Q: What does LDA give for CdZn2Te3 (Cc) (+1.5% biaxial strain in the (001) plane, other dimensions held)?
A: The strain energy per atom is 4.902 meV per atom and the direction-averaged in-plane stress σip (positive for tension) is 1.714 GPa.